r2SCAN+rVV10 run on triclinic C₁₆H₁₂BrMnN₂O₃S (P1̄, No. 2) finished: mean Br Bader volume = 41.1 Å3
r2SCAN+rVV10 run on chalcopyrite SnMgSb₂ finished: mean Mg Bader volume = 8.2 Å3, mean Sn Bader volume = 30.4 Å3, mean Sb Bader volume = 49.3 Å3